compound & case & theory & remark & result \\
\hline
hydroxylated monoclinic HfO$_{2}$(-111) surface (2.3 terminal OH/nm², 2.3 bridging OH/nm²) & surface O atom (bonded to H and Hf, and to Ga of the adsorbate; 0.1 Å above the adsorbate-free surface's top heavy atom) beside the adsorbed product of the step O-H* + GaEt3 → O-GaEt2* + C2H6, θ = 0.76 nm⁻² & PBEsol ΔSCF on r2SCAN+rVV10 geometries & its lab check passed, but had no case like this; the product may have lower forms & O 1s core-level binding energy (CLBE, from the surface's pre-adsorption vacuum level, aligned to one measured peak) 536.77 eV; O 1s binding energy shift relative to the substrate peak 1.42 eV \\
hydroxylated monoclinic ZrO$_{2}$ (001) facet with 7.5 μ-OH groups per nm² & O atom (in Cl2HHfO; bonded to H and Hf, and to Zr of the surface) of the adsorbed product of the step O-HfCl3* + H2O → O-HfCl2(OH)* + HCl (earlier: HfCl4 binds at O-H and loses Cl as HCl), θ = 0.93 nm⁻² & r2SCAN ΔSCF on r2SCAN+rVV10 geometries & its lab check passed, but had no case like this; the product may have lower forms & O 1s core-level binding energy (CLBE, from the surface's pre-adsorption vacuum level, aligned to one measured peak) 537.02 eV; O 1s binding energy shift relative to the substrate peak 2.00 eV; initial-state contribution to the substrate-referenced oxygen 1s binding-energy shift 0.68 eV; final-state (screening) contribution to the O 1s binding energy shift from the substrate line 1.32 eV \\
(101) surface of α-cristobalite SiO$_{2}$ bearing 2.4 trimethylsiloxy and 2.4 OH groups per square nanometer & O atom (in a molecule with no bond to the surface; bonded to C; accepting an H bond from O) of intact adsorbed butanal, θ = 0.61 nm⁻² & PBEsol ΔSCF on r2SCAN+rVV10 geometries & its lab check passed, but had no case like this; one of several forms of this termination; at best metastable, as a reacted form is lower; less sure, as electrons probably drifted into a level that the hole pulls down & O 1s core-level binding energy (CLBE, from the surface's pre-adsorption vacuum level, aligned to one measured peak) 537.52 eV; O 1s binding energy shift relative to the substrate peak 0.30 eV \\
TiO$_{2}$(001) (anatase, hydroxylated, terminal OH at 4.7 nm⁻²) & surface O atom (bonded to Ti, and to Ti of the adsorbate; 0.1 Å above the adsorbate-free surface's top heavy atom) beside the adsorbed product of the step O-TiF3* + H2O → O-TiF2(OH)* + HF (earlier: TiF4 binds at O-H and loses F as HF), θ = 0.78 nm⁻² & PBEsol ΔSCF on r2SCAN+rVV10 geometries & its lab check passed, but had no case like this; the real surface's full reconstruction is left out; the product may have lower forms & O 1s core-level binding energy (CLBE, from the surface's pre-adsorption vacuum level, aligned to one measured peak) 535.88 eV; O 1s binding energy shift relative to the substrate peak 0.19 eV \\
hydroxylated α-Al$_{2}$O$_{3}$(0001) surface with 15.3 bridging OH groups per nm² & surface O atom (bonded to H and 2 Al, and to Al of the adsorbate; donating 2 H bonds to O; 0.1 Å above the adsorbate-free surface's top heavy atom) beside the adsorbed product of the step O-AlEt2* + O3 → O-AlEt(CH2CH2-OOOH)* (earlier: AlEt3 monomer binds at O-H and loses Et as C2H6), θ = 0.73 nm⁻² & r2SCAN ΔSCF on r2SCAN+rVV10 geometries & its lab check passed, but had no case like this; the product may have lower forms & O 1s core-level binding energy (CLBE, from the surface's pre-adsorption vacuum level, aligned to one measured peak) 535.88 eV; O 1s binding energy shift relative to the substrate peak 1.64 eV; initial-state contribution to the substrate-referenced oxygen 1s binding-energy shift 1.16 eV; final-state (screening) contribution to the O 1s binding energy shift from the substrate line 0.48 eV \\